DFT results

Crystal  System  Theory  Remark  Result
hydrogen-covered silicon (111) surface  reaction PH3(g) + H* → PH2* + H2(g) (exchange with a surface group; the two bonds swap partners) at a surface Si atom, 1.15 nm² cell  ωB97M-V//r²SCAN+rVV10 with a CCSD(T) cluster correction  not checked against measurements  activation energy from the adsorbed state 2.46 eV; ΔE_TS with reactants at infinite separation as reference 2.30 eV; reverse barrier height with respect to the products in their adsorbed state 2.63 eV; energetic span of the reaction path, desorption included (largest rise from any state to a later one) 2.46 eV
amorphous SiO2 with 4.1 OH per nm²  reaction O-H* + Si(nPr)Cl3 → O-Si(nPr)Cl2* + HCl (Si(nPr)Cl3 = trichloro(propyl)silane), 1.45 nm² cell  rev-vdW-DF2//r²SCAN+rVV10  r2SCAN+rVV10 missed its lab check on barriers; one patch of a glass that a learned potential made; the slab has a lower form  activation barrier from the adsorbed state 1.29 eV; ΔE‡ relative to the separated reactants 0.51 eV
amorphous HfO₂ surface bearing 6.7 OH groups per nm²  reaction O-H* + Hf(NEtMe)4 → O-Hf(NEtMe)3* + HNEtMe (Hf(NEtMe)4 = tetrakis(ethylmethylamido)hafnium) at a full inhibitor layer of acetylacetone (enol) (bound by Hacac + OH* → C5H7O2* + H2O; 3.3 per nm²), 1.19 nm² cell  rev-vdW-DF2//r²SCAN+rVV10  not checked against measurements; a surface atom is drawn up, over an unknown barrier; an unconfirmed saddle; crowded by its periodic images; one patch of a glass that a learned potential made  activation barrier from the adsorbed state 2.08 eV
clean Si(001)-(2×1)  reaction GeH2(g) → GeH2* (addition to dangling bonds; the Ge atom bridges the two sites) at the two atoms of one dimer (bare Ge and bare Ge), 2.36 nm² cell  r²SCAN+rVV10  this method missed its lab check on barriers; no saddle was found  forward barrier from the beginning of the reaction path 0.00 eV